DFT-PBE run on Ta2NbCN2 in P1 finished: unit-cell parameter a = 2.935 Å, lattice parameter b = 5.223 Å, unit-cell parameter c = 5.300 Å
PET-OMat-S (machine-learned potential) run on BaAg2TiS4 in I222, (010) face, 3.5-Å-thick slab finished: surface energy per unit area = 0.2 J m⁻²